1. H3Li4MgN3 (Imm2): r2SCAN mean Bader basin volume V_Bader of Li 3.1 Å³, mean Bader basin volume V_Bader of Mg 5.4 Å³, mean Bader basin volume V_Bader of N 20.7 Å³, mean Bader basin volume V_Bader of H 3.8 Å³
2. Ca2MgPt3 (R-3m): r2SCAN mean Bader basin volume V_Bader of Ca 13.3 Å³, mean Bader basin volume V_Bader of Mg 5.8 Å³, mean Bader basin volume V_Bader of Pt 27.4 Å³
3. As2Cs2KLu (Ibam): r2SCAN+rVV10 mean Bader basin volume V_Bader of Cs 42.7 Å³, mean Bader basin volume V_Bader of K 21.7 Å³, mean Bader basin volume V_Bader of Lu 17.9 Å³, mean Bader basin volume V_Bader of As 48.7 Å³
4. La4Sn5Ge2 (P2/m): r2SCAN mean Bader basin volume V_Bader of La 24.7 Å³, mean Bader basin volume V_Bader of Sn 32.6 Å³, mean Bader basin volume V_Bader of Ge 26.2 Å³